DFT results

Within r²SCAN, Tl3NbSe4 in I-43m is found to have a CB to CB+1 separation ΔE at the CBM k-point of 0.12 eV, a closest approach in energy of the top valence band to the next lower band around the VBM of 0.20 eV, a minimum eigenvalue of the hole effective-mass tensor of 0.78 m₀, a mh* along the heaviest direction of 0.78 m₀, an absolute VBM offset between spin channels of 0.00 eV and a splitting between the top two valence bands at the VBM of 0.38 eV.
RbNa2SbSe4 in I-42m, #121 was studied in HSEsol, where its enthalpy of formation equals -0.88 eV per atom.
Within LDA, the Ti5Sn3(0001) surface in P63/mcm, #193 is found to have a work function φ of 3.91 eV.
Within HSE06, Hf2TlN in P63/mmc, #194 is found to have a calculated band gap of 0.00 eV.
Mn2Ga2Se5 in P-3m1 was studied in r2SCAN+rVV10, where its magnetization M equals 0.00 μB per atom.
HeLu2Hf2O7 in Fd-3m, #227 was studied in r²SCAN, where its calculated minimum direct energy gap equals 5.20 eV.
Within r²SCAN, Ag3AsS4 in Pmn21, #31 is found to have a clamped-ion permittivity ε∞ computed with the r2SCAN functional of 7.56.
Within r²SCAN, Y2PdGa in P21/m, #11 is found to have a B0 of 74 GPa.
The (310) surface of Nb3V in Cmcm was studied in r²SCAN, where its surface energy equals 2.32 J/m2.
Within r2SCAN+rVV10, against HSE06's band edges, the Fe interstitial in Bi3O2Se3 in I4/mmm, #139 is found to have an ionisation energy of the defect's deepest level with respect to the closer band edge of 0.34 eV.
Within r2SCAN+rVV10, Li2Mn3I8 in R-3m, #166 is found to have a mass per unit volume of 4.59 g/cm^3, a signed distance to the hull of all other phases (positive above) of 52 meV atom⁻¹ and a cohesive energy per atom of 2.87 eV per atom.
Sr2BiVO6 in Cmc21, #36 was studied in r²SCAN, where its atomic volume equals 16.6 Å³/atom.
ThRu3Si2 in P6/mmm, #191 was studied in PBEsol, where its mass per unit volume equals 10.18 g/cm^3, its signed distance to the hull of all other phases (positive above) equals 47 meV atom⁻¹ and its density of states at the Fermi level equals 0.68 per eV per atom.
the NiCuAl(131) surface in Cmcm, #63 (no spin) was studied in RPBE, where its surface energy equals 1.40 J/m2.
HfTi7O16 in Immm, #71 was studied in r2SCANh, where its mass per unit volume equals 5.03 g/cm^3 and its signed distance to the hull of all other phases (positive above) equals 30 meV atom⁻¹.
Within r²SCAN, the Al interstitial in GaZr4N3 in P63/mmc, #194 is found to have a change in total magnetization of the cell upon insertion of one Al atom of 0.00 μ_B.